DFT results

MnTiW (I4mm) was studied in SCAN, where its mean atomic volume equals 14 Å³/atom.
Within HSEsol, Bi2Ga2SSe (P2/m) (2:2 superlattice) is found to have a theoretical band gap of 0.7 eV.
KNaNb2O6 (Pmma) (2 + 2 superlattice) was studied in r2SCAN meta-GGA, where its heat of formation equals -2.8 eV per atom.
BaNi2S6Sr (P-3m1) (2:2 superlattice) was studied in OFR2, where its near-Fermi-level density of states (DOS, window half-width ≈ 0.4 eV) equals 0.433 states/eV per atom.
Within PET-OMat-S (machine-learned potential), CrMg2MoN4 (P-3m1) (2:2 superlattice) is found to have a mean atomic volume of 9 Å³/atom.
Within PET-MAD-S 1.6 (machine-learned potential), Sc2Ag2Cu2InGa (P-4m2) (3 + 3 superlattice) is found to have a mean atomic volume of 17 Å³/atom.
Within OFR2, CrFe2Ru (I-4m2) (remark: doubtful) is found to have a total magnetic moment per atom of 0.7 μB per atom.
Ir6NbTa (P-6m2) (1:1 superlattice) was studied in PET-OMat-S (machine-learned potential), where its heat of formation equals -0.6 eV per atom.
Within r2SCAN meta-GGA, In2Au4BiSb (Amm2) (2 + 2 superlattice) is found to have a near-Fermi-level density of states (DOS, window half-width ≈ 0.4 eV) of 0.372 states/eV per atom.
InNb4Pd (Cmmm) was studied in r2SCAN meta-GGA, where its heat of formation equals -0.2 eV per atom.
Within PET-MAD-S 1.6 (machine-learned potential), Ge2WZr2 (P4/mbm) is found to have a heat of formation of -0.6 eV per atom.
Within MS-PBEl, MgAgHf2Zr2Pd2 (P4mm) (3 + 3 superlattice) (remark: doubtful: it includes the strain energy of another functional's geometry) is found to have a heat of formation of -0.4 eV per atom.